| Crystal | Space group | System | Method | Remark | Result |
|---|---|---|---|---|---|
| hydroxylated m-HfO2(-111) slab carrying 2.3 terminal OH and 2.3 bridging OH groups per square nanometre | - | reaction O-H* + NbF5 → O-NbF4* + HF (first ligand exchange), in-plane supercell area of 1.31 nm² | rev-vdW-DF2//r2SCAN+rVV10 | not checked against measurements | reaction energy from separated reactants to separated products -1.84 eV; E(adsorbed products before desorption) − E(separated reactants) -2.02 eV; volatile by-product desorption energy 0.17 eV |
| non-polar orthorhombic (Pbcn) Hf0.5Zr0.5O2 with S on 6.25% of the anion sites | - | stress-free, one quasi-random Hf16Zr16O60S4 cell | r2SCAN+rVV10 | not checked against measurements | ΔE vs. Pca2_1 35.4 meV per formula unit |
| adsorbate-free Mo(110) | - | C atom (bonded to 3 H and C; one of 6 alike) of intact adsorbed W(NtBu)2(NMe2)2, adsorbed at an areal density of 0.65/nm² | r2SCAN on r2SCAN+rVV10 geometries | partly dissociated, with a bond stretched by over 18%; at best metastable, as a reacted form is lower | ground-state q_Bader(C) -0.02 e; QTAIM charge of C in the presence of the core hole, including the hole's charge -1.10 e; ΔN_Bader of the adsorbate (core-hole state minus ground state, overestimates charge transfer) 0.56; difference between the highest and lowest initial-state C 1s shifts of like atoms 0.43 eV |
| Sc_Si defect in the first atomic layer of Si-terminated t-WSi2(112) | - | - | RPBE on rescaled rev-vdW-DF2 geometries | the same calculation in rev-vdW-DF2 missed its lab check on pure metals | E_sub (Sc replacing Si, solid Sc and Si as references) -0.99 eV; E_segr from a like site at 4.4 Å depth to this site (negative if exothermic) -2.12 eV |
| monoclinic ZrO2 | P21/c | pair made of a Cl-for-O substitution and a Nb-for-Zr substitution, -1 charge state, spin-1/2, at the O site with 3 Zr neighbors at an average distance of 2.09 Å, near-C1 symmetry | HSE06 | - | sum of Cl atomic spin populations 0.03 electrons; sum of Nb atomic spin populations 0.85 electrons; sum of O atomic spin populations 0.17 electrons; sum of Zr atomic spin populations -0.05 electrons |
| regular bond between two germanium atoms near the Ge(001)/GeO2 interface | - | 1.1 Å into the Ge from interface 1, total charge 0, reaction: Ge-Ge + HCl → Ge-Cl + H-Ge | r2SCAN + harmonic transition-state theory | one path at one site in one model; may include a change elsewhere in the stack; an end point may not be fully relaxed; only H's modes are counted; no tunnelling; not checked against measurements | hydrogen/deuterium rate ratio of the forward reaction at 125 °C 2.7; hydrogen/deuterium rate ratio of the forward reaction at 400 °C 1.9 |
| the aqueous equilibrium [La(HSO4)(H2O)7]²⁺ + H2O ⇌ [La(SO4)(H2O)8]⁺ + H⁺ | - | ligand, in any protonation state: sulfate | ωB97M-V/C-PCM//B3LYP-D4 with no outer waters and a literature proton hydration energy | the same calculation in ωB97M-V/SMD missed its lab check | acid dissociation constant (pKa) at 25 °C -7.8 |
| reactant-complex minimum on the gas-phase potential energy surface for the protolysis HfF4 + CH3C(O)OH → Hf(CH3C(O)O)F3 + HF | - | 2S+1 = 1 | PBE0-D3(BJ)//ωB97X-D3(BJ) | not checked against measurements | relative enthalpy at 298 K (vs. separated reactants) -103.1 kJ mol⁻¹ |
| gas-phase proton-transfer reaction RhCl2F + HF → RhClF2 + HCl | - | - | PW6B95-D3(BJ)//ωB97X-D3(BJ) | the same calculation in ωB97M-V missed its lab check on transition metals' reaction enthalpies | enthalpy of reaction at 298 K 55.1 kJ mol⁻¹ |
| In-Zn-O in the amorphous phase (In:Zn at. ratio 1:3) | - | O atom (bonded to 1 In and 3 Zn; 2.90 Å from the defect) at an O vacancy holding one H (charge +1; as H on metal; the missing O was bonded to 1 In and 3 Zn; nearest metals Zn at 2.0 Å, Zn at 2.1 Å, In at 2.4 Å, Zn at 2.8 Å and Zn at 3.4 Å) | HSE06 on r2SCAN geometries | such values missed their lab check; a learned potential made the glass | ¹⁷O quadrupolar coupling constant C_Q 0.78 MHz |
| Ni3Al | Pm-3m | randomly placed Ni atoms on Al sites, 2.9 per 100 lattice sites, or 12% of the Al sites, begun with parallel moments, atoms at rest, averaged over directions, two spin channels in parallel | r2SCAN + Kubo-Greenwood on PBEsol geometries | the extrapolation to zero broadening is over 20% unsure; may be somewhat high, as the method gives the perfect crystal a resistivity too; spin mixing could raise it; spin-orbit coupling, which is left out, would probably raise it; functionals differ widely on it; any ferromagnetism of this host is weak, and may not be real; this functional tends to overestimate metals' moments | residual resistivity ρ_0 18.1 μΩ·cm; residual resistivity per unit defect concentration 6.3 μΩ cm per % of sites |
| gaseous InHEt | - | name: ethylhydridoindium | binary-encounter-Bethe (BEB) theory on Hartree-Fock orbitals with an ωB97M-V threshold | this method missed its lab check | maximum total electron ionization cross section σ_max 10.6 Å² |
| β-Si3N4(0001) with 6.0 NH2 and 6.0 NH per nm² | - | surface N atom (bonded to 2 H and Si, and to Hf of the adsorbate; donating an H bond to N; level with the adsorbate-free surface's top heavy atom; one of 2 alike) beside the adsorbed product of the step Hf-N-H* + TiCl4 → Hf-N-TiCl3* + HCl (earlier: HfCl4 binds at N-H and loses Cl as HCl, then NH3 replaces the grafted group's Cl with NH2, releasing HCl (three times)), coverage 0.67 per nm² | PBEsol ΔSCF on r2SCAN+rVV10 geometries | its lab check passed, but had no case like this; the product may have lower forms | binding energy E_b of the nitrogen 1s level with respect to the vacuum level of the surface without adsorbates (calibrated to one measured line) 402.19 eV; N 1s binding energy shift relative to the substrate peak 1.64 eV |
| quartz (SiO2) | P3221 | pair made of a Ga-for-Si substitution and a Sn-for-Si substitution, charge-state-specific ground-state geometry | DD-r2SCAN | not checked against measurements | relaxation volume in charge state 0 19.9 Å3 |
| Ru | P63/mmc | substitutional-interstitial Si-O pair (Si on the Ru site), 96-atom host supercell | r²SCAN | not checked against measurements; only an order of magnitude, with no vibrational entropy | log₁₀ K_eq for the pairing reaction X + Y ⇌ XY at 100 °C (dilute limit, concentrations normalized per host atom) 17.9; log₁₀ K_eq for the pairing reaction X + Y ⇌ XY at 400 °C (dilute limit, concentrations normalized per host atom) 9.9 |
| Ga-Zn-O in the amorphous phase (Ga:Zn at. ratio 5:1) | - | O atom (bonded to 1 Ga and 2 Zn; 3.21 Å from the defect) at an O vacancy (charge 0; the missing O was bonded to 3 Ga; nearest metals Ga at 1.5 Å, Ga at 1.8 Å, Ga at 2.4 Å, Zn at 3.2 Å and Ga at 3.5 Å) | r²SCAN | such values missed their lab check; a learned potential made the glass | ¹⁷O quadrupolar coupling constant C_Q 5.92 MHz; EFG asymmetry parameter η 0.38 |
| AlN(0001) with a 3:4 ratio of adsorbed F to top-layer Al | - | surface Al atom (bonded to 3 N and F; 1.8 Å below the adsorbate-free surface's top heavy atom; one of 2 alike) beside intact adsorbed PH3, adsorbed at an areal density of 1.00/nm² | PBEsol ΔSCF on r2SCAN+rVV10 geometries | its lab check passed, but had no case like this; the slab has an unscreened polarization field; the slab's own field lowers the top's lines by roughly 0.55 eV against the substrate's; its calibration, in a metal, may not carry over; a bond of the surface opens | binding energy E_b of the aluminum 2p3/2 level with respect to the vacuum level of the surface without adsorbates (calibrated to one measured line) 80.74 eV |
| a-HfO2/a-InGaZnO4 stack | - | interstitial H (charge +1; 3.3 Å into the amorphous HfO2 from the interface; nearest its centre are H at 0.0 Å, O at 1.0 Å and O at 2.2 Å) in a stack | PBEsol on HSE06 geometries | atoms' shifts narrowly missed their lab check; one small model of the interface | initial-state Hf 4f binding energy shift due to the defect, for a single atom 2.9 Å from the defect centre 0.22 eV; initial-state Hf 4f binding energy shift due to the defect, for a single atom 3.0 Å from the defect centre 0.17 eV; initial-state O 1s binding energy shift due to the defect, for a single atom 3.0 Å from the defect centre 0.09 eV; initial-state Hf 4f binding energy shift due to the defect, for a single atom 3.1 Å from the defect centre 0.13 eV; initial-state O 1s binding energy shift due to the defect, for a single atom 3.1 Å from the defect centre 0.18 eV; initial-state O 1s binding energy shift due to the defect, for a single atom 3.2 Å from the defect centre 0.11 eV |
| ordered Mg0.5Zn0.5Se | P-4m2 | Sc-for-Mg substitution, alloy with ordered site occupancies | r2SCAN+rVV10 with HSE06 band edges + a polaron self-interaction correction | such peaks were too low in GaN; this method missed its lab check on levels | photoluminescence peak energy for radiative recombination of a valence-band hole with the defect in charge state 0 2.17 eV |
| missing Mo atom near the interface between an amorphous SiO2 overlayer and monolayer MoS2 | - | in monolayer MoS2, 3.1 Å from interface 1, coordinated by 6 S | HSE06+D3(BJ) | one site in one model; the carrier is trapped on other atoms nearby | net spin magnetic moment in charge state -3 1 μ_B; nearest S–S spacing across the vacancy for q = -3 2.02 Å; max. Hirshfeld spin per atom (Mo, q = -3) 0.32 μ_B |
| C2H6* → 2 CH3* on W(110) | - | - | r2SCAN+rVV10//rev-vdW-DF2 | not checked against measurements | reaction energy relative to isolated adsorbed species, without coadsorbate interactions -1.31 eV |
| rutile TiO2 | P42/mnm | Re on Ti's site, net spin 1 μB at charge +2 and 2 μB at charge +1, in a metastable form at charge +1 | DD-r2SCAN | depends on the cell's size; the host also self-traps holes; such values missed their lab check | emission FWHM at 0 K for hole capture in charge state +1 0.52 eV |
| SiO2 on Si(111) (model 2) | - | Si atom (bonded to 3 O at 1.59 to 1.89 Å and 1 Si at 2.35 Å; 3.3 Å from the defect's centre; 0.6 Å into the amorphous SiO2 from the interface) at a Si dangling bond (backed by three O) (charge +1; 1.0 Å into the amorphous SiO2 from the interface) in a stack | HSE06 | one small model of the interface | Si IAO charge (ground state) 1.40 e |
| reaction Ir(C2H4)2(Cp)* + O* → Ir(C2H4)2* + cyclo[CH(O)CHCHCHCH]* on Ir(211) | - | - | harmonic transition-state theory on r2SCAN+rVV10//rev-vdW-DF2 | the same calculation in rev-vdW-DF2 missed its lab check on barriers; an adsorbate's ring lies on the surface, and has nearly left its metal; the barrier may be far too high, as the path may not begin at the reactant's lowest pose; only an estimate, as no saddle converged | log10 of the forward rate constant in site⁻¹ s⁻¹ at 200 °C and unit coverages -13.8; log10 of the forward rate constant in site⁻¹ s⁻¹ at 300 °C and unit coverages -8.9; log10 of the forward rate constant in site⁻¹ s⁻¹ at 400 °C and unit coverages -5.5 |
| reaction of CH3C(O)OOH with Si(OH)3(Si(GeH3)2(SiH3)) in water to give CH3COOH and Si(OH)3(OSi(GeH3)2(SiH3)) | - | solutes in molecular (undissociated) form, 1 M in pure water, implicit solvation only | PBE0-D3(BJ)/SMD//B3LYP-D4 | checked against only a few measurements | ΔG of reaction (25 °C) -488.4 kJ mol⁻¹ |
| amorphous 4:1:1 indium-gallium-zinc oxide | - | H atom (neighbours In at 1.86 Å (which has 5 O), In at 1.90 Å (5 O); nearest O at 2.35 and 2.46 Å) at an O vacancy with one H 4.0 Å away (charge 0; as H on metal; the missing O was bonded to 3 In and 1 Ga; the metals nearest to the vacant site are In at 1.8 Å, In at 1.9 Å, In at 2.5 Å, In at 3.3 Å and In at 3.4 Å) | HSE06 on r2SCAN geometries | not checked against measurements; a learned potential made the glass; it may ionize in a larger cell; this form is never the stable one in HSE06 | A_iso(¹H) 13.7 MHz; ¹H HFCC (smallest-magnitude principal component) 12.4 MHz; principal ¹H hyperfine coupling constant of intermediate magnitude 13.0 MHz; largest-magnitude principal value of the ¹H hyperfine tensor 15.5 MHz |
| gallium arsenide (GaAs) | - | pair made of an O-for-As substitution and a S-for-As substitution, charge +1, spin 1/2, about Cs symmetry, nucleus: S with 4 Ga at 2.44 to 2.50 Å, part of the defect, 2.5 Å from the atom with the most spin | DD-PBE0 on HSE06 geometries | this charge is never the stable one; the isotropic part lacks core polarization | isotropic ³³S hyperfine constant 21.4 MHz; ³³S anisotropic hf interaction constant b (A_parallel = a_iso + 2b) 4.74 MHz |
| gas-phase abstraction Rh(EtCp)(chd) + OH → Rh(cyclo[CH2CHCHCHCHCH])(EtCp) + H2O | - | chd: 1,3-cyclohexadiene | r2SCAN-D4//ωB97X-D3(BJ) | the same calculation in ωB97M-V missed its lab check on transition metals' reaction enthalpies | enthalpy of reaction at 298 K -146.3 kJ mol⁻¹ |
| third transition state in the aqueous cleavage of the Si-N bond of Si(SiH3)(NH2)2-NHSiH3 (a cluster model of silicon-rich nitride) by HF with H3O⁺ | - | 3 further explicit waters, etchant at 1 mol/L, its parts already together, associative path; at this point: Si-F forms and 2 H transfers | ωB97M-V/SMD//B3LYP-D4 | - | WBI(Si–N_leaving) 0.74; IAO atomic charge at the Si centre 1.38 e; IAO partial charge of the leaving nitrogen atom -1.19 e; Wiberg bond index of the forming Si–F bond 0.17 |
| amorphous 3:2:1 indium-gallium-zinc oxide | - | O atom (neighbours Ga at 1.85 Å (which has 4 O), Ga at 1.88 Å (4 O), In at 2.20 Å (5 O)), no defects, quench #6, broadening = 1 eV, energy calibrated to expt. ZnO peak | LAK with a full core hole on r2SCAN geometries | not checked against measurements; a learned potential made the glass | absolute height of the 1st of 2 peaks in the oxygen K-edge absorption spectrum 1.11 Mb; cross section at the 2nd of 2 maxima in the O K-edge NEXAFS 0.41 Mb |
| 2H-WSe2 | - | Cl-for-Se substitution, total magnetization (μB): 0 for q = +1, 1 for q = 0 | DD-r2SCAN | such values missed their lab check | structural relaxation energy of the q = +1 state from the atomic positions of the q = 0 state 0.36 eV; Huang–Rhys factor S for relaxation in charge state +1 from the geometry of charge state 0 14; effective phonon energy ħΩ in charge state +1, along the +1/0 configuration coordinate 26 meV; effective phonon energy ħΩ in charge state 0, along the +1/0 configuration coordinate 14 meV; emission FWHM at 0 K for hole capture in charge state 0 0.21 eV |
| reactant complex of the gas-phase abstraction Ru(acac)2(CO)2 + CH3 → Ru(CH3C(O)CHC(CH2)O)(acac)(CO)2 + CH4 | - | doublet; acac: acetylacetonate | PBE0-D3(BJ)//ωB97X-D3(BJ) | not checked against measurements | relative enthalpy at 298 K (vs. separated reactants) -8.2 kJ mol⁻¹ |